Simulation summary

Q: What does r2SCAN shifted to the HSE06 gap give for K2GeO2 (space group P-1, #2)?
A: The calculated onset above band gap is 0.62 eV, the onset of direct absorption at 10 per μm is 3.63 eV, the direct absorption at 589 nm is 0.00 per μm and the efficiency of an ideal solar cell 0.5 μm thick by direct absorption is 2.6 %.